Simulation summary

Within r2SCAN+U, Nb3VO8 (space group Cm, No. 8) is found to have a worst-axis ρ_0λ of 486 ×10⁻¹⁶ Ω m² and a charge-current spin polarization P_j of -2 %. Within r2SCAN+rVV10, hexagonal ZnIn2S4 (space group P-3m1, No. 164) is found to have a m*_DOS (electrons) of 0.24 mₑ, a N_C (300 K) of 2.9e+18 per cm³, an energy difference between the first and second conduction bands of 0.56 eV, a hole effective mass m_h* of 2.9 mₑ, a density-of-states mass m_d* for holes of 7.2 mₑ and an effective density of states in the valence band at 300 K of 4.9e+20 per cm³. Bi3Sb2Te2 (space group C2/m, No. 12) was studied in r2SCAN+rVV10, where its B_0 equals 39 GPa. Within r2SCAN+U, SrMg2VF8 (space group Cmmm, No. 65) is found to have an elastic stiffness constant C11 of 196 GPa, an elastic stiffness constant C12 of 14.5 GPa, an elastic stiffness constant C13 of 87.7 GPa, an elastic stiffness constant C22 of 194 GPa, an elastic stiffness constant C23 of 30.8 GPa and an elastic stiffness constant C33 of 150 GPa. Within r²SCAN, Sc2AuS (space group Cmcm) is found to have a D(E_F) of 0.50 per eV per atom. Within r²SCAN, CaPd7Bi2 (space group I4/mmm, No. 139) is found to have a hyperbolic window width of 0.00 eV and an average imaginary part of the interband relative permittivity (800–2500 nm) of 40. V12Sn3Bi (space group Pmmm, No. 47) was studied in r²SCAN, where its density of states at the Fermi level with spin-orbit coupling equals 0.83 per eV per atom. Within r2SCAN+U shifted to the HSE06 gap, La3Fe4CmO12 (space group Pm, No. 6) is found to have an index of refraction along b at a wavelength of 589 nm of 2.32, a RI at 589 nm (12° from the c axis) of 2.34 and a 589 nm refractive index along an indicatrix axis inclined at 12° to a of 2.35. Within r²SCAN, BaNi2SbAs (space group I4mm, No. 107) is found to have a number of electrons in occupied 5p states per Ba atom of 6.0, a Ba 5p-band center vs. E_F (occupied states) of -13.89 eV, a number of electrons in occupied 3d states per Ni atom of 8.9, a Ni 3d-band center vs. E_F (occupied states) of -1.98 eV, a number of electrons in occupied 5s states per Sb atom of 1.7 and a Sb 5s-band center vs. E_F (occupied states) of -9.91 eV. RuPtSb6 (space group C2/m, No. 12) was studied in r2SCAN+rVV10, where its density of states at the Fermi level with spin-orbit coupling equals 0.003 per eV per atom. Sr2CaPt4Sb3 (space group P-4m2, No. 115) was studied in r²SCAN, where its mean atoms-in-molecules (AIM) charge on Sr equals 1.44 e, its mean atoms-in-molecules (AIM) charge on Ca equals 1.33 e, its mean atoms-in-molecules (AIM) charge on Pt equals -1.16 e and its mean atoms-in-molecules (AIM) charge on Sb equals 0.14 e. Within r2SCAN+U, YTiSi2O7 (space group C2) is found to have a slope of E_g versus pressure of -3.9 meV/GPa, a calculated bandgap volume deformation potential α_V of 0.60 eV, a calculated V(∂E_g^dir/∂V) of 0.68 eV, a d ln M/d ln V of 0.13 and a hydrostatic bulk modulus of 153 GPa. La2Mg4RhPd (space group Amm2, No. 38) was studied in r²SCAN, where its worst-axis ρ_0λ equals 33.2 ×10⁻¹⁶ Ω m². Within r2SCAN+rVV10 shifted to the HSE06 gap, C10H12O2S4W (space group P-1, No. 2) is found to have a RI at 589 nm (18° from the c axis) of 2.83, a 589 nm refractive index along an indicatrix axis inclined at 11° to a of 2.26 and a principal refractive index at 589 nm (27° from b) of 2.92. Within r²SCAN, SrPt3Al5 (space group Cmcm, No. 63) is found to have a V/N of 18.7 A^3/atom. CuMnPtS4 (space group Imma, No. 74) was studied in r²SCAN, where its V/N equals 17.6 A^3/atom.